Calculated properties

F substituting for one Al atom at a depth of 4.2 Å in Al/Ni-terminated NiAl(110), F does not stay on-site when relaxed by rev-vdW-DF2 => height of the fluorine atom over the uppermost atoms of the pristine surface -3.39 angstrom, off-site relaxation distance of fluorine 1.00 angstrom, nearest-neighbor F–Al distance 1.81 angstrom, partial charge on F from Bader analysis -0.88 e, maximum host-atom displacement Δr_max 0.34 angstrom